| formula | space group | system | functional | remark | result |
|---|---|---|---|---|---|
| In4SSe2Te | Cm | -4.5% (100) biaxial strain, out-of-plane dimension fixed | LDA | - | calculated bandgap 0.79 eV |
| Al3GaIn2N6 | P3m1 | - | PET-OMat-S (machine-learned potential) | without LO-TO splitting | top zone-centre optical mode 789 cm-1 |
| Ga4Te5Se | P1 | - | HSE06 | - | mean separation ⟨d⟩ between tellurium and its 2 closest neighbors 2.644 Å |
| V2Ag | Fmmm | - | HSE06 | - | calculated bandgap 0.00 eV |
| Al2B4As3P3 | Cm | - | LDA | doubtful: it includes the strain energy of another functional's geometry | formation energy -0.09 eV per atom |
| Ca2GeHg2Si | P-6m2 | - | r2SCAN | - | elastic stiffness c33 58.75 GPa; elastic stiffness c44 27.92 GPa; ν (Hill average) 0.247; isotropic aggregate VP 3.790 km s⁻¹; transverse wave speed cT in a polycrystalline solid 2.196 km s⁻¹; Debye temperature from elastic constants 251.5 K |
| MoScV4 | F-43m | - | PBEsol | - | mean density of states in a window of roughly ±0.2 eV centred on EF 1.847 states/eV per atom; isotropic shear modulus μ (Hill approximation) 10.99 GPa; Young's modulus (Voigt–Reuss–Hill average) 32.28 GPa; elastic stiffness c11 177.4 GPa; elastic stiffness c12 165.9 GPa; elastic stiffness c44 16.99 GPa |
| Ag2B2SSe3 | C2 | - | r2SCAN+D3(BJ)-ATM | - | average electronic part of the relative permittivity 7.920; n∞ (orientational average) 2.814 |